[r2SCAN+D3(BJ)] C9H4Cl3IO (P-1), at 6 GPa: longest center-to-vertex distance in the Cl coordination polyhedron = 1.718 Å, volumetric strain = -21.43 %
[r2SCAN+D3(BJ)] C7H7Cl2CuN7 (P-1), P = 1.5 GPa (remark: doubtful: two programs disagree under rVV10): longest center-to-vertex distance in the Cl coordination polyhedron = 2.795 Å
[DFT-HSE06] Zn2OCl2 (Fddd): longest center-to-vertex distance in the Cl coordination polyhedron = 2.438 Å
[r2SCAN+D3(BJ)] C6H8Cl6Cu2N4 (P-1), under biaxial strain of -1.6% in the (001) plane (remark: not the ground state): longest center-to-vertex distance in the Cl coordination polyhedron = 2.699 Å, lattice strain Δd/d_0 of the (001) planes = 1.291 %
[HSE06+D3] C4H5ClN2O4 (P21/c), P = 1.5 GPa: longest center-to-vertex distance in the Cl coordination polyhedron = 1.437 Å, volumetric strain = -6.699 %
[HSE06+D3] GaSCl (Amm2): longest center-to-vertex distance in the Cl coordination polyhedron = 2.123 Å
[r2SCAN+D3(BJ)] FeTeCl7 (P1), at 4 GPa: longest center-to-vertex distance in the Cl coordination polyhedron = 2.332 Å, volumetric strain = -16.28 %
[r2SCAN+D3(BJ)] AuCl3 (P21/c), P = 1 GPa: longest center-to-vertex distance in the Cl coordination polyhedron = 2.350 Å, volumetric strain = -6.123 %
[r2SCAN+D3(BJ)] CuClI (P-1), +1.5% uniaxial deformation along [100]: longest center-to-vertex distance in the Cl coordination polyhedron = 2.307 Å, average transverse strain = -0.296 %
[HSE06+D3] C16H4Cl4N4 (P-1), P = 0.5 GPa: longest center-to-vertex distance in the Cl coordination polyhedron = 1.704 Å, volumetric strain = -4.393 %
[r2SCAN+D3(BJ)] C12H12Br2Cl2AuN2 (P-1), -1.2% uniaxial deformation along [100]: longest center-to-vertex distance in the Cl coordination polyhedron = 1.720 Å
[HSE06+D3] C8H2Cl4O4 (C2/m), at 4.5 GPa: longest center-to-vertex distance in the Cl coordination polyhedron = 1.688 Å, volumetric strain = -21.28 %
[r2SCAN+D3(BJ)] Si2HCl5 (P21/c), at 1 GPa: longest center-to-vertex distance in the Cl coordination polyhedron = 2.045 Å, volumetric strain = -9.349 %
[DFT-HSE06] ScBi2SeS3Cl (Cm), under biaxial strain of +0.75% in the (001) plane: longest center-to-vertex distance in the Cl coordination polyhedron = 4.174 Å, lattice strain Δd/d_0 of the (001) planes = -0.520 %
[rev-vdW-DF2] CrSCl (Pmmn), under biaxial strain of +0.5% in the (001) plane: longest center-to-vertex distance in the Cl coordination polyhedron = 2.362 Å, lattice strain Δd/d_0 of the (001) planes = -0.503 %
[r2SCAN+D3(BJ)] C18H18Cl2N2O2 (P-1): longest center-to-vertex distance in the Cl coordination polyhedron = 1.744 Å
[r2SCAN+D3(BJ)] C9H9ClN2O2 (P-1): longest center-to-vertex distance in the Cl coordination polyhedron = 1.747 Å
[DFT-HSE06] K2PbCl4 (C2/m), under biaxial strain of +1.6% in the (001) plane: longest center-to-vertex distance in the Cl coordination polyhedron = 3.307 Å, lattice strain Δd/d_0 of the (001) planes = -1.195 %
[r2SCAN+D3(BJ)] C12H11Cl3CoN6 (P-1), at 1 GPa: longest center-to-vertex distance in the Cl coordination polyhedron = 2.515 Å, volumetric strain = -6.055 %